We ran DFT-r2SCAN on Li8U3N8 (space group I-4m2, #119) and found that its formation energy from the elements is -1.09 eV atom⁻¹.
When LiBaTaO4 (space group I-4, #82) is calculated with DFT-r2SCAN, the V/N is 16.6 Å³/atom.
When SrCuScSe3 (space group P21/m) is calculated with HSEsol, the net magnetization is 0.00 μ_B/atom.
We ran r2SCAN+rVV10 on PdPtAg2Cd4 (space group P4mm, #99) and found that its computed band gap is 0.00 eV.